DFT results

single adsorbed Ir atom on Ir(111) surface-alloyed with Ag to 25% of the top layer by transition-state theory on RPBE with r2SCAN+rVV10's prefactor (remark: not checked against measurements; the added element's arrangement is assumed; the prefactor is assumed, and may be tenfold off) -> single-path rate of place exchange between adatom and surface atom at 25 °C 0.00037 s⁻¹, single-path rate of place exchange between adatom and surface atom at 100 °C 0.59 s⁻¹, single-path rate of place exchange between adatom and surface atom at 250 °C 2600 s⁻¹, single-path rate of place exchange between adatom and surface atom at 400 °C 280000 s⁻¹
HBr at the mono-Cl-terminated Si(111) surface, one Cl per topmost Si, intact molecule, surface coverage 0.87 nm^-2 by RPBE-D3//r2SCAN+rVV10 (remark: not checked against measurements) -> electronic adsorption energy ΔE_ads, exothermic negative -0.16 eV
perovskite SrTiO3 with 4 Ba for Sr in 8 formula units, one quasi-random cell, (001) film clamped to the lattice of SrMoO3, space group Cc, pseudocubic axes a ≤ b, single domain at 0 K and fixed strain by DFT (PBEsol) (remark: the same calculation in r2SCAN+rVV10 missed its lab check; for one orientation of the dopants; seems to include a switch that may be irreversible; the cell is polar, so this may be a frozen ferroelectric's response; omits the quantum motion that keeps real SrTiO3 non-polar) -> out-of-plane dielectric constant between fields of ±1 MV/cm 248, induced out-of-plane polarisation at a field of 1 MV/cm, in the stiffer sense 9.54 μC cm⁻², out-of-plane energy storage density at 1 MV/cm (stiffer polarity) 3.92 J/cm³
homogeneous gas-phase protolytic reaction between TaBr5 and HCl producing TaBr4Cl and HBr by ωB97X-D3(BJ) -> interatomic distance R(Ta-Cl) of the newly created bond in the first product 2.31 angstrom, Ta-Cl Mayer BO (bond formed, product 1) 1.17, Hirshfeld stockholder charge on the first product's tantalum atom 0.50 e, H–Br internuclear separation for the new bond in the second-listed product 1.42 angstrom, H-Br Mayer BO (bond formed, product 2) 0.99
monoclinic hafnium oxide, Ti substitutional on Hf (Ti_Hf), total magnetic moment 0 μB for q = 0 and 1 μB for q = -1 by DD-r2SCAN -> offset ΔQ of the potential energy curve minima for charge states 0 and -1 1.60 amu^½ Å, largest atomic displacement between the 0 and -1 charge states 0.13 angstrom
amorphous Si3N4 with 4.3 NH2 and 4.3 NH per 100 Å² of surface, bis(ethylcyclopentadienyl)ruthenium adsorbed on a full inhibitor layer of 1,2,4-triazole (bound by triazole + NH2* → C2H2N3* + NH3; 3.4 per nm²), 1.16 nm² periodic slab model by transition-state theory on r2SCAN+rVV10 (remark: not checked against measurements; one patch of a glass that a learned potential made; the slab has a lower form; with estimated vibrations) -> Arrhenius activation energy of molecular desorption at 250 °C 0.77 eV, log10 of the pre-exponential factor for molecular desorption in s⁻¹ at 250 °C 18.2, decadic logarithm of the molecular desorption rate constant in s⁻¹ at 150 °C 9.0, decadic logarithm of the molecular desorption rate constant in s⁻¹ at 250 °C 10.8, decadic logarithm of the molecular desorption rate constant in s⁻¹ at 350 °C 12.0
Cu2O(100) with bridging OH at an areal density of 5.6/nm², standing in for copper's native oxide, reaction TiCl4 → TiCl3* + Cl* (with one of the surface's OH pulled off it and onto the Ti, so that the unit has no bond to the surface), 1.43 nm² periodic slab model by optB88-vdW//r2SCAN+rVV10 (remark: r2SCAN+rVV10 missed its lab check on barriers; includes a rearrangement of the surface) -> surface reaction barrier starting from the adsorbed state 0.03 eV
SiH2Cl2(ads) → SiH2Cl(ads) + Cl(ads) on NbSi2(10-12) (Si termination, I precoverage 5.2 nm⁻²), periodic surface cell of 1.53 square nanometres by harmonic transition-state theory on rev-vdW-DF2 (remark: this method missed its lab check on clean surfaces' barriers; the surface itself rearranges) -> log10 k_f(200 °C) in s⁻¹ -0.2, log10 k_f(300 °C) in s⁻¹ 1.8, log10 k_f(400 °C) in s⁻¹ 3.3, log₁₀(k_−1/s⁻¹), reverse step, per site with θ = 1 for each reacting adsorbate, T = 300 °C -2.8, log10 of the reactive sticking probability at 300 °C, assuming no blocking by the layer -9.8